{"compound": "Mn2PAs", "space_group": "Pmn21", "system": "neutral As vacancy, 32-atom cell, from the pure elements", "method": "LDA", "remark": "doubtful: it includes the strain energy of another functional's geometry", "ΔEf [eV]": 3.10}
{"compound": "LiCd3Ti4Al4Ga4", "space_group": "Fmm2", "method": "PBEsol", "volume per atom [Å³/atom]": 16.1}
{"compound": "Ta₃W₁₃", "space_group": "Amm2, no. 38", "method": "SCAN", "DOS within ~0.4 eV of EF [states/eV per atom]": 0.375}
{"compound": "K₂PbSSe", "space_group": "P1̄, no. 2", "system": "Te_Se, 1 of 6 replaced", "method": "PBEsol+D3(BJ)", "calculated largest energy gap near the Fermi level [eV]": 1.107, "calculated HOMO-LUMO gap [eV]": 1.107}
{"compound": "Rb2MgZn2Se4", "space_group": "C2/m", "system": "(010) surface, 8.0 Å film", "method": "r2SCAN", "ionisation energy [eV]": 4.59}
{"compound": "KInBr₃", "space_group": "P3̄, no. 147", "method": "PBEsol", "calculated largest energy gap near the Fermi level [eV]": 2.287, "calculated HOMO-LUMO gap [eV]": 2.287}
{"compound": "Si₈CGe₇", "space_group": "Pmm2, no. 25", "system": "neutral V_Si (site 2 of 6), 32-site supercell, all Δμ = 0 relative to the elemental phases", "method": "SevenNet-l3i5 (machine-learned potential)", "ΔEf [eV]": 1.43}
{"compound": "Ag₂CdSiSe₄", "space_group": "I4̄2m, no. 121", "system": "Cu_Cd, 1 of 4 replaced", "method": "MACE-MPA-0+D3(BJ) (machine-learned potential)", "substitution energy E_sub [eV]": 0.98}
{"compound": "ordered HfSe₁.₅Te₀.₅", "space_group": "P3m1, no. 156", "system": "neutral Te_Se (site 6 of 6), 36-site supercell, all Δμ = 0 relative to the elemental phases", "method": "r2SCAN", "remark": "doubtful: it includes the strain energy of another functional's geometry", "ΔEf [eV]": 0.98}
{"compound": "MgAg2Sn", "space_group": "P4/mmm", "system": "Al substituting for Sn, 1 in 8", "method": "MACE-MPA-0 (machine-learned potential)", "substitution energy E_sub [eV]": 0.06}
{"compound": "Co₂AgCu", "space_group": "R3̄m, no. 166", "system": "(112̄0) surface plane, t_film = 7.7 Å", "method": "PBEsol", "surface energy σ [J m-2]": 1.64}
{"compound": "RbScGeBr₆", "space_group": "P312, no. 149", "system": "(112̄0) surface plane, t_film = 7.0 Å", "method": "HSE06", "calculated smallest direct gap [eV]": 4.024}
{"compound": "CaPb₂Te₃", "space_group": "P3̄m1, no. 164", "method": "PET-MAD-S 1.6 (machine-learned potential)", "lowest zone-centre optic mode frequency (negative when imaginary) [cm⁻¹]": 42.53}
{"compound": "Co4V2SiGe3", "space_group": "Amm2", "method": "PBEsol", "remark": "doubtful", "DOS within ~0.4 eV of EF [states/eV per atom]": 0.955, "spin polarisation near the Fermi level [%]": 0.51}
{"compound": "VCo₄Al₅", "space_group": "P4/mmm, no. 123", "system": "neutral Al_Co (site 1 of 2), calculated in a cell of 40 atoms", "method": "HSE06", "DOS within ~0.4 eV of EF [states/eV per atom]": 0.275}
{"compound": "Pd₂PtGe₂", "space_group": "Cmc2₁, no. 36", "system": "(010) surface plane, t_film = 13.6 Å", "method": "r2SCAN", "work function [eV]": 4.60}
{"compound": "Sr₂PtZn", "space_group": "Amm2, no. 38", "system": "(010) surface plane, t_film = 4.4 Å", "method": "r2SCAN", "surface energy σ [J m-2]": 0.56}
{"compound": "rutile MgF2", "space_group": "P42/mnm", "system": "(110) surface, 9.8 Å film", "method": "HSE06", "surface energy σ [J m-2]": 0.66}
{"compound": "SrTcO₃", "space_group": "C2/m, no. 12", "system": "(100) surface plane, t_film = 12.2 Å", "method": "HSE06", "calculated band-gap energy [eV]": 1.62}
{"compound": "Sc2HfNiCu2Al3", "space_group": "Amm2", "system": "(010) surface, 17.9 Å film", "method": "HISS", "work function [eV]": 3.65}
{"compound": "Ba₄SbTe₂Cl", "space_group": "I4/mmm, no. 139", "system": "(100) surface plane, t_film = 3.4 Å", "method": "r2SCAN", "ionisation energy [eV]": 3.07}
{"compound": "Zr₂Cu₂Ga₃", "space_group": "P2₁/m, no. 11", "system": "neutral Hᵢ, calculated in a cell of 28 atoms", "method": "SOGGA", "remark": "doubtful: the average over energy may be far from the value at the Fermi level itself, and can even change the other way", "DOS within ~0.4 eV of EF [states/eV per atom]": 0.329}
{"compound": "Pt₃GeBi₅", "space_group": "P31m, no. 157", "method": "HSE06", "calculated band-gap energy [eV]": 0.00}
{"compound": "ordered Ta₀.₈₇₅Nb₀.₁₂₅C", "space_group": "P2/m, no. 10", "system": "Si_C (site 4 of 4), 1 of 16 replaced", "method": "PET-OMAD-S (machine-learned potential)", "substitution energy E_sub [eV]": 3.19}
{"compound": "Ti₆ZnBi", "space_group": "Pm3̄, no. 200", "method": "SG4", "DOS within ~0.4 eV of EF [states/eV per atom]": 1.421}
{"compound": "Co₃PdNi₃", "space_group": "R3, no. 146", "system": "Zn_Pd, 1 of 4 replaced", "method": "BEEF-vdW", "DOS within ~0.4 eV of EF [states/eV per atom]": 1.125, "spin polarisation near the Fermi level [%]": -68.27, "net spin magnetic moment per cell [Bohr magnetons]": 27.86, "maximum site-projected spin moment [Bohr magnetons]": 1.750}
{"compound": "copper aluminium ditelluride (CuAlTe₂)", "space_group": "Pm, no. 6", "method": "rVV10", "harmonic mean of the directional hole effective masses [mₑ]": 0.296, "Hill-averaged shear modulus GH [GPa]": 12.72, "polycrystalline Young's modulus (Hill) [GPa]": 32.76, "Poisson's ratio (Voigt–Reuss–Hill average)": 0.288}
{"compound": "PdPtNi₂Ge₂", "space_group": "P4mm, no. 99", "system": "Cu_Pd, 1 of 4 replaced", "method": "WC", "remark": "doubtful: it includes the strain energy of another functional's geometry", "substitution energy E_sub [eV]": 1.32}
{"compound": "fluorite-type CoSi2", "space_group": "Fm-3m", "system": "Fe substituting for Si, 1 in 32", "method": "PBEsol", "DOS within ~0.4 eV of EF [states/eV per atom]": 0.388, "spin polarisation near the Fermi level [%]": 3.19, "net spin magnetic moment per cell [Bohr magnetons]": 2.001, "maximum site-projected spin moment [Bohr magnetons]": 1.833}
{"compound": "Au₂LiPO₄", "space_group": "I4̄, no. 82", "method": "r2SCAN+D4", "DOS within ~0.4 eV of EF [states/eV per atom]": 0.392}
{"compound": "pyrochlore KNbO3", "system": "rubidium atom occupying a potassium lattice site, 1 in 8", "method": "SCAN", "remark": "doubtful: it includes the strain energy of another functional's geometry", "substitution energy E_sub [eV]": 0.12}
{"compound": "HgZn₂S₂Se", "space_group": "R3m, no. 160", "method": "PBEsol", "volume per atom [Å³/atom]": 22.1}